Computed values

According to r²SCAN, interstitial H in cubic Al20Hf2Ba (space group Fd-3m, No. 227) has a binding energy Eb of one inserted H atom of -0.13 eV, a relaxation volume Ω_rel of an interstitial hydrogen atom of 4.6 Å³ and a total magnetic moment of the cell with one extra H atom relative to the pristine cell of 0.00 Bohr magnetons.